DFT results

formula, space group, system, theory, remark, result
RuRhCo2Al4, I4/mmm, +0.75% (001) biaxial strain, r2SCAN meta-GGA, "doubtful: the average over energy may be far from the value at the Fermi level itself, and can even change the other way", "near-Fermi-level density of states (DOS, window half-width ≈ 0.2 eV) 0.243 states/eV per atom"
rock-salt scandium(III) nitride, Fm-3m, "+1.5% biaxial strain parallel to (110), zero out-of-plane strain", OFR2, -, strain energy E_s 7.655 meV atom⁻¹; mean in-plane stress σ_∥ (positive = tensile) 7.596 GPa
W5Mn, Cmmm, -, SevenNet-l3i5 (machine-learned potential), -, "Hill-averaged shear modulus G_H 79.97 GPa; Hill Young's modulus E_H 218.6 GPa; Poisson's ratio (Hill) 0.367; polycrystalline longitudinal sound velocity 4.653 km/s; speed of sound (shear waves, polycrystal) 2.135 km/s; Debye characteristic temperature from elastic data 288.1 K"
Ag3Mn3VS8, R-3m, -0.75% (0001) biaxial strain, HISS, -, net magnetic moment μ 0.9 μ_B/atom
RhPt3, Pmmn, -, MS-B86bl, -, "near-Fermi-level density of states (DOS, window half-width ≈ 0.2 eV) 1.898 states/eV per atom"
FrK2Ag3Sb2, R-3m, -, DFT (PBEsol), without LO-TO splitting, ω_max(Γ) 205 cm-1
Sc4HfCd5, P4/mmm, -, TM, -, formation enthalpy -0.2 eV/atom
LaScAl2O6, Imm2, -, MACE-MPA-0 (machine-learned potential), -, min. optical phonon freq. at Γ (imag. as negative) -117.0 cm-1
Cu2CdGeTe4, I-4, -1.5% (001) biaxial strain, DFT (PBEsol), -, mean atomic volume 28 Å3/atom
SnC9Si2, P-4m2, -, HSE06 hybrid DFT, doubtful, calculated min. direct gap 0.949 eV
RbMgInTe2, Cmme, -, DFT (PBEsol), -, "near-Fermi-level density of states (DOS, window half-width ≈ 0.2 eV) 0.179 states/eV per atom"
TaNbW2Co8, P3m1, -4.5% uniaxial strain along [1-100], WC, -, "near-Fermi-level density of states (DOS, window half-width ≈ 0.4 eV) 1.436 states/eV per atom"
L12 VPd3, -, -1% (001) biaxial strain, r2SCAN meta-GGA, -, net magnetic moment μ 0.3 μ_B/atom
Fe6Si, R-3m, spin polarization neglected, optPBE-vdW, -, calculated bandgap energy 0.0 eV
CdAuF5, P-1, -, HSE06 hybrid DFT, -, calculated bandgap energy 4.2 eV
Sn3Te, P4/mmm, -, r2SCAN meta-GGA, -, crystal density 6.690 g/cm³; average nearest-neighbor distance 3.097 angstrom; lattice parameter along the a axis 4.379 angstrom; lattice parameter c 6.260 angstrom; ⟨d⟩ from the Te site to its 4 NNs 3.097 angstrom
ReW3Se7Te, P3m1, -, HSE06+D3(BJ), -, bulk modulus 68 GPa
Y2Ag2Ga3, C2/m, -, r2SCAN+rVV10, -, mean atomic volume 20 Å3/atom
Nb5W2, R-3m, on the lattice of V5W2, PET-MAD-S 1.6 (machine-learned potential), -, Hill-averaged shear modulus G_H 98.77 GPa; Hill Young's modulus E_H 273.9 GPa; elastic tensor component C11 526.4 GPa; elastic tensor component C12 332.8 GPa; elastic tensor component C13 344.7 GPa; elastic tensor component C33 528.6 GPa
Pb5MgSe3Te3, P3m1, "-4.5% biaxial strain in the (11-20) plane, other dimensions held", HSE06 hybrid DFT, -, calculated min. direct gap 0.760 eV; mean in-plane stress σ_∥ (positive = tensile) -6.363 GPa
Al5BN5P, Cm, lattice fixed to that of Ga5BN5P, r2SCAN meta-GGA, -, calculated bandgap energy 1.0 eV
TiGe3, Cmcm, -, PET-MAD-S 1.6 (machine-learned potential), -, mean atomic volume 17 Å3/atom
NaSc2BiO6, R3, -, HSE06 hybrid DFT, -, calculated min. direct gap 3.483 eV
NiAs-type scandium monotelluride, -, -1% (10-10) biaxial strain, r2SCAN meta-GGA, -, mean atomic volume 25 Å3/atom